First-principles data

An In atom (neighbours O at 2.04, 2.16, 2.16 and 2.24 Å; H at 1.82 Å; nearest metal In at 3.04 Å; 1.66 Å from the defect) at an O vacancy holding one H (charge +1; as H on metal; the missing O was bonded to 2 In and 1 Zn; nearest metals In at 1.7 Å, In at 2.4 Å, Ga at 3.1 Å, Zn at 3.3 Å and In at 3.6 Å) in InGaZnO4 (amorphous, low density, 4.75 g/cm³) was studied in r2SCAN (remark: not checked against measurements; a learned potential made the glass; without the cell's charged background, about 0.2 eV higher per unit of positive charge; with the core hole its sign may differ), where its initial-state In 1s core-level shift (CLS) from the mean In binding energy in the defect-free film equals 0.32 eV and its In 1s binding energy shift in the initial-state approximation, relative to the same atom without the defect equals 0.06 eV.
One NH3 molecule in normal-density amorphous SiO2 generated by bond switching was studied in transition-state theory on r²SCAN on r²SCAN+rVV10 geometries (remark: not checked against measurements; the glass is a bond-switching model; may hold only below about 10^1 Pa; uncertain by an order of magnitude or more; a real film may be far more permeable; in some cells a lower path may be missing), where its log₁₀[P/(mol m⁻¹ s⁻¹ Pa⁻¹)] for the dilute gas at 25 °C, 5-cell median equals -28.1.
The C-Lu pair (CO–LuHf) in monoclinic hafnium oxide (charge +2, at a 3-fold site of O, C1 symmetry, local vibrational mode: the highest of 2, mainly a stretch of O-C) was studied in RPBE at r²SCAN's lattice (remark: its lab check passed, but had no case like this), where its harmonic frequency equals 1055 cm-1.
Within r²SCAN+rVV10//rev-vdW-DF2, the reaction Al(Me-amd)(CH3)* → Al(Me-amd)* + CH3* on Ru(0001) (Me-amd: N,N'-dimethylacetamidinate) (remark: this method puts whole depositions too far uphill) is found to have a reaction energy relative to isolated adsorbed species, without coadsorbate interactions of 0.02 eV.
In5/H-Si(111), with one H on every top Si atom (lowest form found, unreacted with the surface) was studied in PBEsol (remark: the same calculation in r2SCAN+rVV10 missed its lab check; a larger cell may hold a lower, longer shape; rests on an intact structure that is metastable against reacting with the surface), where its Eb/n relative to isolated adatoms (positive = attractive) equals 0.60 eV, its energy cost of splitting off one atom as an isolated adatom equals 0.95 eV, its cluster binding energy per atom with respect to atoms in vacuum (> 0 if bound) equals 1.69 eV and its splitting energy into 3-atom + 2-atom adsorbed clusters equals 1.69 eV.
MoOCl4 on the (110) surface of molybdenum precovered with 6.2 oxygen atoms per nm² (1.12 nm² cell) was studied in rev-vdW-DF2 (remark: this method missed its lab check on clean surfaces; an adsorbed state may be short-lived; it may split as it lands), where its chemisorption or physisorption energy (negative if bound) equals -5.00 eV and its ΔE_ads relative to the clean surface (positive = weaker adsorption) equals 1.07 eV.